Ga₂NiCa (space group Cmcm), crystal structure from r2SCAN, cell edges a, c, b in order of increasing length by r2SCAN + Boltzmann transport with a constant mean free path (remark: this method missed its lab check; the bands' parts of the mean Hall coefficient nearly cancel, so unequal scattering could change even its sign) => apparent carrier concentration from the magnitude of the mean Hall coefficient at 295 K 12.9 ×10²² cm⁻³, carrier Hall mobility normalised to a mean free path of 1 nm at 295 K 0.378 cm²/(V s)
cubic CuSe₂, r²SCAN geometry by r2SCAN+SOC + Boltzmann transport with a constant mean free path (remark: the same calculation in r2SCAN missed its lab check) => apparent carrier concentration from the magnitude of the mean Hall coefficient at 295 K 3.03 ×10²² cm⁻³, carrier Hall mobility normalised to a mean free path of 1 nm at 295 K 1.33 cm²/(V s)
Os₃MgB₄ (space group Cmcm), crystal structure from r2SCAN, cell edges a, c, b in order of increasing length by PBEsol + Boltzmann transport with a constant mean free path (remark: the same calculation in r2SCAN missed its lab check; so anisotropic that a polycrystal's value can lie far from the mean) => apparent carrier concentration from the magnitude of the mean Hall coefficient at 295 K 14.5 ×10²² cm⁻³, carrier Hall mobility normalised to a mean free path of 1 nm at 295 K 0.255 cm²/(V s)
L21 SnPt₂Sc, r²SCAN geometry by PBEsol + Boltzmann transport with a constant mean free path (remark: the same calculation in r2SCAN missed its lab check; the lattice has imaginary phonons at 295 K in one or more functionals) => apparent carrier concentration from the magnitude of the mean Hall coefficient at 295 K 68.6 ×10²² cm⁻³, carrier Hall mobility normalised to a mean free path of 1 nm at 295 K 0.0895 cm²/(V s)
NiYGe₂ (space group Cmcm), crystal structure from r2SCAN, cell edges a, c, b in order of increasing length by LAK + Boltzmann transport with a constant mean free path (remark: the same calculation in r2SCAN missed its lab check) => apparent carrier concentration from the magnitude of the mean Hall coefficient at 295 K 2.57 ×10²² cm⁻³, carrier Hall mobility normalised to a mean free path of 1 nm at 295 K 1.61 cm²/(V s)
Cu₂Lu (space group Imma), r2SCAN-relaxed structure, a < b < c by r2SCAN+SOC + Boltzmann transport with a constant mean free path (remark: the same calculation in r2SCAN missed its lab check) => apparent carrier concentration from the magnitude of the mean Hall coefficient at 295 K 15.6 ×10²² cm⁻³, carrier Hall mobility normalised to a mean free path of 1 nm at 295 K 0.335 cm²/(V s)
LiRh3 (space group Imm2), r2SCAN structure, axes a < c < b by HSE06 + Boltzmann transport with a constant mean free path (remark: the same calculation in r2SCAN missed its lab check; so anisotropic that a polycrystal's value can lie far from the mean) => apparent carrier concentration from the magnitude of the mean Hall coefficient at 295 K 6.94 ×10²² cm⁻³, carrier Hall mobility normalised to a mean free path of 1 nm at 295 K 1.36 cm²/(V s)
orthorhombic Ni₂BaP₄, r2SCAN-relaxed structure, a < b < c by r2SCAN + Boltzmann transport with a constant mean free path (remark: this method missed its lab check) => apparent carrier concentration from the magnitude of the mean Hall coefficient at 295 K 1.43 ×10²² cm⁻³, carrier Hall mobility normalised to a mean free path of 1 nm at 295 K 1.91 cm²/(V s)
GaPt₂ (space group Pmma), r2SCAN-relaxed structure, b < c < a by PBEsol + Boltzmann transport with a constant mean free path (remark: the same calculation in r2SCAN missed its lab check) => apparent carrier concentration from the magnitude of the mean Hall coefficient at 295 K 0.494 ×10²² cm⁻³, carrier Hall mobility normalised to a mean free path of 1 nm at 295 K 2.24 cm²/(V s)
NiCaN (space group P4₂/mmc), r²SCAN geometry by r2SCAN + Boltzmann transport with a constant mean free path (remark: this method missed its lab check; so anisotropic that a polycrystal's value can lie far from the mean; numerically unsure, as it hardly conducts in one direction) => apparent carrier concentration from the magnitude of the mean Hall coefficient at 295 K 3.04 ×10²² cm⁻³
ZrGeSb (space group P4/nmm), r²SCAN geometry by r2SCAN + Boltzmann transport with a constant mean free path (remark: this method missed its lab check; so anisotropic that a polycrystal's value can lie far from the mean) => apparent carrier concentration from the magnitude of the mean Hall coefficient at 295 K 1.78 ×10²² cm⁻³, carrier Hall mobility normalised to a mean free path of 1 nm at 295 K 1.89 cm²/(V s)
Ga₇Rb (space group R3̄m), r²SCAN geometry by LAK + Boltzmann transport with a constant mean free path (remark: the same calculation in r2SCAN missed its lab check; so anisotropic that a polycrystal's value can lie far from the mean) => apparent carrier concentration from the magnitude of the mean Hall coefficient at 295 K 0.108 ×10²² cm⁻³, carrier Hall mobility normalised to a mean free path of 1 nm at 295 K 10.5 cm²/(V s)
B2 IrSc, r²SCAN geometry by PBEsol + Boltzmann transport with a constant mean free path (remark: the same calculation in r2SCAN missed its lab check) => apparent carrier concentration from the magnitude of the mean Hall coefficient at 295 K 2.92 ×10²² cm⁻³, carrier Hall mobility normalised to a mean free path of 1 nm at 295 K 0.840 cm²/(V s)
Be₂Zr (space group P6/mmm), r²SCAN geometry by LAK + Boltzmann transport with a constant mean free path (remark: the same calculation in r2SCAN missed its lab check; the lattice has imaginary phonons at 295 K in one or more functionals) => apparent carrier concentration from the magnitude of the mean Hall coefficient at 295 K 4.23 ×10²² cm⁻³, carrier Hall mobility normalised to a mean free path of 1 nm at 295 K 1.54 cm²/(V s)
InRh₂La₂ (space group P4/mbm), r²SCAN geometry by r2SCAN + Boltzmann transport with a constant mean free path (remark: this method missed its lab check) => apparent carrier concentration from the magnitude of the mean Hall coefficient at 295 K 1.57 ×10²² cm⁻³, carrier Hall mobility normalised to a mean free path of 1 nm at 295 K 1.66 cm²/(V s)
AuScGe (space group P6₃mc), r²SCAN geometry by r2SCAN + Boltzmann transport with a constant mean free path (remark: this method missed its lab check; its Fermi surface is small, so slight doping could change this greatly; the bands' parts of the mean Hall coefficient nearly cancel, so unequal scattering could change even its sign) => apparent carrier concentration from the magnitude of the mean Hall coefficient at 295 K 0.213 ×10²² cm⁻³, carrier Hall mobility normalised to a mean free path of 1 nm at 295 K 1.96 cm²/(V s)